Computed values

| Crystal | Space group | System | Functional | Remark | Result |
|---|---|---|---|---|---|
| 2H-LiNbS2 | - | - | PBEsol+DMFT | - | largest lasting moment of a d shell in the paramagnet 0.019 μB; largest instantaneous moment of a d shell 1.651 μB |
| Au8Ag3Al2 | Cmmm, No. 65 | (010) facet, 14.9 Å thick layer | HSE06 hybrid DFT | doubtful | work function 4.3 eV |
| Ag3Cu | P4/nmm | (100) surface, 5.7 Å film | MACE-MPA-0 (machine-learned potential) | - | surface energy 0.9 J/m2 |
| CrB | Cmcm, No. 63 | (100) facet, 4.3 Å thick layer | DFT-LDA | doubtful: it includes the strain energy of another functional's geometry | surface energy 5.0 J/m2 |